compound, space group, case, theory, remark, isotropic ¹³C hyperfine coupling constant [MHz], ¹³C anisotropic hyperfine parameter b (A∥ = a + 2b) [MHz]
4H-SiC, No. 186, "complex of vanadium replacing Si and Ga replacing Si, 4H polytype, charge -1, spin 1/2, on the hexagonal site of Si and the quasi-cubic site of Si, about Cs symmetry, nucleus: C with 3 Si at 1.87 Å and 1 V at 1.97 Å, 1.97 Å from the atom with the most spin, mean of 2 alike", r2SCAN on HSE06 geometries, in a test radical the isotropic part was over 25% off the all-electron value, -15.1, 0.82